DFT results

Crystal; Space group; Functional; Result
RuV3Zr2; R-3m, rhombohedral; r2SCAN; "bare plasma frequency ωpl 3.29 eV; RMS Fermi velocity 2.74 ×10⁵ m/s; ρ0λ product 13.9 ×10⁻¹⁶ Ω m²; ωp,min 3.04 eV; maximum plasma frequency 3.75 eV; electrical resistivity times electron mean free path (ρ·λ) for transport along the best axis 10.9 ×10⁻¹⁶ Ω m²"
ytterbium nickel borocarbide (YbNi2B2C); I4/mmm, tetragonal; r2SCAN; "hyperbolic bandwidth 0.00 eV; average imaginary part of the interband relative permittivity (800–2500 nm) 39"